Calculated properties

formula	case	method	remark	forward-switching intrinsic E_c, from the steepest gradient of the energy–polarization path [MV/cm]	intrinsic E_c from the steepest slope of the path (backward) [MV/cm]
wurtzite AlN alloyed with Be and Zr at 8.33% and 8.33% of the cation sites, respectively	fully relaxed, one Al₄₀Be₄Zr₄N₄₈ SQS, uniform switching through the layered hexagonal (P6_3/mmc) structure	r2SCAN+rVV10	this method missed its lab check; real films switch at far lower fields	21.6	22.8
substoichiometric polar Pca2_1 ZrO₂ with uncompensated oxygen vacancies occupying 1.56% of the O sublattice	(111) thin film, ε_biaxial = -2%, Zr₃₂O₆₃ supercell, coherent switching via Pbcm with oxygen passing through the cation layers	DFT-PBEsol	the same calculation in r2SCAN+rVV10 missed its lab check; real films switch at far lower fields	13.2	13.8
polar Pca2₁ HfO₂ containing Y on 12.5% of cation sites together with compensating O-site vacancies on 3.12% of O sites	(001) film with ε_xx = ε_yy = -2% in the film plane, one Hf₂₈Y₄O₆₂ SQS supercell, all polar units switched together via the tetragonal phase	DFT-PBEsol	the same calculation in r2SCAN+rVV10 missed its lab check; real films switch at far lower fields	7.7	3.9
wz-GaN alloyed with As at an anion fraction of 2.08%	stress-free conditions, Ga₄₈N₄₇As computational cell, concerted polarization reversal of the whole cell via the layered hexagonal geometry	DFT-r2SCAN	the same calculation in r2SCAN+rVV10 missed its lab check; real films switch at far lower fields	37.1	37.2
polar Pca2₁ ZrO₂ containing Be on 3.12% of cation sites together with compensating O-site vacancies on 1.56% of O sites	(111)-oriented film at -2% epitaxial strain, biaxial, one Zr₃₁BeO₆₃ special quasirandom structure, uniform switching through the Pbcm phase, oxygen ions passing through the cation planes	r2SCAN+rVV10	this method missed its lab check; real films switch at far lower fields	18.9	11.5
wurtzite GaN alloyed with Mg and Si at 16.7% and 16.7% of the cation sites, respectively	biaxially strained (0%) (0001) film, single Ga₃₂Mg₈Si₈N₄₈ SQS, coherent polarization reversal through the layered hexagonal phase	DFT-r2SCAN	the same calculation in r2SCAN+rVV10 missed its lab check; real films switch at far lower fields	42.6	43.7
wurtzite AlN alloyed with Mg and Si at 16.7% and 16.7% of the cation sites, respectively	biaxially strained (0%) (0001) film, single Al₃₂Mg₈Si₈N₄₈ SQS, coherent polarization reversal through the layered hexagonal phase	DFT-PBEsol	the same calculation in r2SCAN+rVV10 missed its lab check; real films switch at far lower fields	35.8	36.0
wurtzite ZnS doped with 25% Mg on the cation sites	fully relaxed, one Zn₃₆Mg₁₂S₄₈ SQS, uniform switching through the layered hexagonal (P6_3/mmc) structure	DFT-r2SCAN	the same calculation in r2SCAN+rVV10 missed its lab check; real films switch at far lower fields	31.0	30.8
polar orthorhombic (Pca21) HfO2 with La on 6.25% of the cation sites and Nb on 6.25% of the cation sites	(001) film at -2% biaxial strain, one quasi-random Hf28La2Nb2O64 cell, uniform polarization reversal with oxygen crossing the cation planes, through Pbcm	DFT-r2SCAN	the same calculation in r2SCAN+rVV10 missed its lab check; real films switch at far lower fields	17.7	15.8
polar orthorhombic (Pca21) Hf0.5Zr0.5O2 with Zn on 3.12% of the cation sites and compensating vacancies on 1.56% of the O sites	(111) film at -2% biaxial strain, one quasi-random Zr16Hf15ZnO63 cell, uniform polarization reversal through the tetragonal structure	DFT (LDA)	the same calculation in r2SCAN+rVV10 missed its lab check; the tetragonal structure is distorted; real films switch at far lower fields	12.3	8.1
cation-codoped polar orthorhombic Hf₀.₅Zr₀.₅O₂ containing Ba (3.12% of cation sites) and Ta (6.25% of cation sites)	stress-free, one Zr₁₅Hf₁₄Ta₂BaO₆₄ SQS, homogeneous ferroelectric reversal, oxygen shifting across the cation planes via the Pbcm phase	r2SCAN+rVV10	this method missed its lab check; real films switch at far lower fields	15.5	16.0
polar orthorhombic (Pca21) ZrO2 with La on 6.25% of the cation sites and compensating vacancies on 1.56% of the O sites	(111) film at +1% biaxial strain, one quasi-random Zr30La2O63 cell, uniform polarization reversal with oxygen crossing the cation planes, through Pbcm	DFT-PBEsol	the same calculation in r2SCAN+rVV10 missed its lab check; real films switch at far lower fields	15.8	14.8
polar orthorhombic (Pca21) HfO2 with Sc on 12.5% of the cation sites and compensating vacancies on 3.12% of the O sites	(111) film at -2% biaxial strain, one quasi-random Hf28Sc4O62 cell, uniform polarization reversal with oxygen crossing the cation planes, through Pbcm	DFT (LDA)	the same calculation in r2SCAN+rVV10 missed its lab check; includes an atom's hop to another site; real films switch at far lower fields	21.0	22.1
wurtzite GaN with Be on 4.17% of the cation sites and Sn on 4.17% of the cation sites	stress-free, one quasi-random Ga44Be2Sn2N48 cell, uniform polarization reversal through the layered hexagonal structure	DFT-r2SCAN	the same calculation in r2SCAN+rVV10 missed its lab check; real films switch at far lower fields	36.0	35.8
La,F-codoped polar orthorhombic ZrO₂ (Pca2₁) with La on 6.25% of cation sites and F on 3.12% of anion sites	stress-free, single Zr₃₀La₂O₆₂F₂ special quasirandom structure, collective polarization reversal through the nonpolar tetragonal intermediate	DFT-PBEsol	the same calculation in r2SCAN+rVV10 missed its lab check; real films switch at far lower fields	7.8	7.3
Hf₀.₅Zr₀.₅O₂ (Pca2₁) doped with Ce at 12.5% of the cation sublattice	(111) film, -2% biaxial strain, Hf₁₄Zr₁₄Ce₄O₆₄ SQS cell, homogeneous polarization switching with polar and spacer layers interchanged	DFT-r2SCAN	the same calculation in r2SCAN+rVV10 missed its lab check; real films switch at far lower fields	6.3	3.8
Hf₀.₅Zr₀.₅O₂ in the polar orthorhombic Pca2_1 phase	(101) film, 0% biaxial strain, Hf₁₆Zr₁₆O₆₄ SQS cell, homogeneous polarization switching with polar and spacer layers interchanged	DFT-r2SCAN	the same calculation in r2SCAN+rVV10 missed its lab check; another path to the same state is lower; real films switch at far lower fields	12.6	12.4
polar orthorhombic (Pca21) ZrO2 with Y on 3.12% of the cation sites, Gd on 3.12% of the cation sites and compensating vacancies on 1.56% of the O sites	stress-free, one quasi-random Zr30YGdO63 cell, uniform polarization reversal with oxygen crossing the cation planes, through Pbcm	DFT-r2SCAN	the same calculation in r2SCAN+rVV10 missed its lab check; real films switch at far lower fields	15.6	15.0
cation-codoped polar orthorhombic ZrO₂ containing Sr (6.25% of cation sites) and Nb (12.5% of cation sites)	stress-free boundary conditions, one quasirandom Zr₂₆Nb₄Sr₂O₆₄ simulation cell, whole-cell polarization switching that swaps polar and spacer layers	DFT-PBEsol	the same calculation in r2SCAN+rVV10 missed its lab check; real films switch at far lower fields	6.3	7.8
polar Pca2₁ HfO₂ containing Y on 6.25% of cation sites together with compensating O-site vacancies on 1.56% of O sites	(111)-oriented film at -2% epitaxial strain, biaxial, one Hf₃₀Y₂O₆₃ special quasirandom structure, uniform switching through the Pbcm phase, oxygen ions passing through the cation planes	DFT-PBEsol	the same calculation in r2SCAN+rVV10 missed its lab check; real films switch at far lower fields	17.4	16.9
polar Pca2₁ HfO₂ containing Ca on 6.25% of cation sites together with compensating O-site vacancies on 3.12% of O sites	(111) film, 0% biaxial strain, Hf₃₀Ca₂O₆₂ SQS cell, homogeneous polarization switching with polar and spacer layers interchanged	DFT (LDA)	the same calculation in r2SCAN+rVV10 missed its lab check; real films switch at far lower fields	10.5	4.6
polar o-phase HfO₂ (Pca21, No. 29) with anion-site fractions of 3.12% N and 3.12% H	polar–spacer layer exchange pathway, uniform ferroelectric switching in a Hf₃₂O₆₀N₂H₂ supercell at zero stress	r2SCAN+rVV10	this method missed its lab check; another path to the same state is lower; real films switch at far lower fields	19.3	14.4
Al,F-codoped polar orthorhombic Hf₀.₅Zr₀.₅O₂ (Pca2₁) with Al on 6.25% of cation sites and F on 3.12% of anion sites	stress-free, single Hf₁₅Zr₁₅Al₂O₆₂F₂ special quasirandom structure, collective polarization reversal through the nonpolar tetragonal intermediate	DFT (LDA)	the same calculation in r2SCAN+rVV10 missed its lab check; the tetragonal structure is distorted; real films switch at far lower fields	11.7	11.5
polar Pca2₁ HfO₂ containing Mg on 6.25% of cation sites together with compensating O-site vacancies on 3.12% of O sites	(111) film, -2% biaxial strain, Hf₃₀Mg₂O₆₂ SQS cell, homogeneous polarization switching with polar and spacer layers interchanged	r2SCAN+rVV10	this method missed its lab check; real films switch at far lower fields	10.8	4.2